DFT results

* amorphous Ga-Zn oxide (Ga:Zn = 1:2), Zn atom (with a share of the trapped electrons; neighbours O at 1.98, 2.04 and 2.14 Å; nearest metal Ga at 2.43 Å; 1.54 Å from the defect) at an O vacancy holding one H (charge -1; as H on metal; the missing O was bonded to 1 Ga and 2 Zn; nearest metals Zn at 1.5 Å, Ga at 1.6 Å, Zn at 1.9 Å, Ga at 3.2 Å and Zn at 3.2 Å): r2SCAN (remark: such values missed their lab check; a learned potential made the glass; metals trap two of the electrons, and in HSE06 such forms are almost never as stable as charge +1) nuclear quadrupole coupling constant C_Q of ⁶⁷Zn 24.8 MHz, electric field gradient asymmetry parameter 0.43
* amorphous In-Ga-Zn oxide (In:Ga:Zn = 1:1:2), Zn atom (bonded to 4 O; 2.76 Å from the defect) at an O vacancy (charge +2; the missing O was bonded to 2 In and 2 Zn; nearest metals Zn at 2.3 Å, In at 2.3 Å, In at 2.3 Å, Zn at 2.8 Å and Zn at 3.2 Å): HSE06 on r²SCAN geometries (remark: such values missed their lab check; a learned potential made the glass) nuclear quadrupole coupling constant C_Q of ⁶⁷Zn 35.3 MHz
* amorphous In-Ga-Zn-O (In:Ga:Zn = 1:4:1), Zn atom (bonded to 4 O; 2.30 Å from the defect) at an O vacancy (charge +2; the missing O was bonded to 1 In, 1 Ga and 1 Zn; nearest metals Ga at 2.0 Å, Zn at 2.3 Å, In at 2.8 Å, Ga at 3.1 Å and Zn at 3.1 Å): HSE06 on r²SCAN geometries (remark: such values missed their lab check; a learned potential made the glass; includes a lasting rearrangement of the glass) nuclear quadrupole coupling constant C_Q of ⁶⁷Zn 38.1 MHz
* amorphous In-Ga-Zn oxide (In:Ga:Zn = 5:1:6), Zn atom (bonded to 4 O; 3.79 Å from the defect) at an O vacancy holding one H (charge -1; as H on metal; the missing O was bonded to 1 In, 1 Ga and 2 Zn; nearest metals Ga at 1.5 Å, Zn at 1.9 Å, In at 2.0 Å, Zn at 2.7 Å and Zn at 2.8 Å): HSE06 on r²SCAN geometries (remark: such values missed their lab check; a learned potential made the glass; it may ionize in a larger cell; metals trap two of the electrons, and in HSE06 such forms are almost never as stable as charge +1) nuclear quadrupole coupling constant C_Q of ⁶⁷Zn 20.1 MHz
* amorphous In-Zn oxide (In:Zn = 1:5), Zn atom (bonded to 4 O; 3.41 Å from the defect) at an O vacancy (charge 0; the missing O was bonded to 1 In and 3 Zn; nearest metals Zn at 1.6 Å, Zn at 2.1 Å, Zn at 2.3 Å, In at 2.6 Å and Zn at 3.3 Å): LAK on r²SCAN geometries (remark: such values missed their lab check; a learned potential made the glass) nuclear quadrupole coupling constant C_Q of ⁶⁷Zn 13.2 MHz
* amorphous ternary oxide containing gallium and zinc in a mole ratio of 1 to 5, Zn atom (neighbours O at 1.91, 2.02 and 2.03 Å; H at 1.70 Å; nearest metal Zn at 2.79 Å; 1.7 Å from the defect) at an O vacancy holding two H (charge 0; as two H on metals; the missing O was bonded to 1 Ga and 3 Zn; nearest metals Ga at 1.8 Å, Zn at 2.0 Å, Zn at 2.7 Å, Zn at 2.8 Å and Zn at 3.1 Å): r2SCAN (remark: such values missed their lab check; a learned potential made the glass) nuclear quadrupole coupling constant C_Q of ⁶⁷Zn 18.3 MHz, electric field gradient asymmetry parameter 0.68
* amorphous In-Zn oxide (In:Zn = 1:2), Zn atom (bonded to 4 O; 3.47 Å from the defect) at an O vacancy holding one H (charge +1; as H on metal; the missing O was bonded to 4 Zn; nearest metals Zn at 1.9 Å, Zn at 1.9 Å, Zn at 2.0 Å, Zn at 2.5 Å and Zn at 3.5 Å): HSE06 on r²SCAN geometries (remark: such values missed their lab check; a learned potential made the glass) nuclear quadrupole coupling constant C_Q of ⁶⁷Zn -23.8 MHz
* amorphous In-Ga-Zn-O (In:Ga:Zn = 1:1:4), Zn atom (bonded to 5 O; to 4 O without the defect; 2.53 Å from the defect) at interstitial H (charge -1; as H on metal; nearest metals Zn at 1.9 Å, In at 1.9 Å, Zn at 2.2 Å, Zn at 2.5 Å and Zn at 3.2 Å): LAK on r²SCAN geometries (remark: such values missed their lab check; a learned potential made the glass; usually not the lowest form at this charge; includes a lasting rearrangement of the glass) nuclear quadrupole coupling constant C_Q of ⁶⁷Zn -29.7 MHz